DFT results

Compound	Symmetry	Case	Method	Mean atomic volume [A^3/atom]
CmPt₂	Fd3̄m, #227	-	DFT (LDA)	18.1
K2InBiI6	R3	-	DFT-PBEsol	45.3
Nb₅W	P4/mmm, #123	-	MACE-MPA-0 (machine-learned potential)	17.9
MgCd₅ZnTe₇	R3m, #160	-1% [112̄0] uniaxial strain	DFT-PBEsol	33.1